With rev-vdW-DF2, we obtain for BHF2/Mo(111) a closest F(ads)–Mo(surf) contact of 2.34 Å, a closest B(ads)–Mo(surf) contact of 2.29 Å, a closest H(ads)–Mo(surf) contact of 2.02 Å, an intramolecular F–B bond length of the adsorbed species of 1.46 Å and an intramolecular B–H bond length of the adsorbed species of 1.30 Å.
Calculations on HF on clean β-Mo2N(001) (molecularly adsorbed at 0.69 per nm²) with rev-vdW-DF2 (remark: the surface is metastable, as it has a lower form) yield a shortest bond length between an F atom of the adsorbate and an Mo atom of the surface of 2.42 Å.